First-principles data

PBEsol predicts that ordered AlP<sub>0.5</sub>As<sub>0.5</sub> (P-4m2, tetragonal) (at 4 GPa) (remark: doubtful) has an ε<sub>s</sub> of 10.7. PBEsol gives Mg2ZnC3N6 (C2/m) (at 4 GPa) an ε<sub>s</sub> of 10.2. SOGGA11 predicts that ordered Hf<sub>0.25</sub>Ti<sub>0.75</sub>RhAs (P-43m, cubic) (remark: doubtful) has an ε<sub>s</sub> of 26.0. r²SCAN gives CsAuF6 (R-3m) an ε<sub>s</sub> of 4.3. PBEsol gives HgBe3S3Se (R3m) (+2% uniaxial strain along [11-20], other dimensions held) (remark: doubtful) an ε<sub>s</sub> of 10.7. r2SCAN+D3(BJ) predicts that LuInO3 (P21/m) has an ε<sub>s</sub> of 9.5. PBEsol predicts that Lu2C3N6 (R32) (+0.75% biaxial strain in the (10-10) plane) has an ε<sub>s</sub> of 9.0. PBEsol gives Li<sub>2</sub>NaAsBr<sub>6</sub> (R-3, rhombohedral) an ε<sub>s</sub> of 11.9.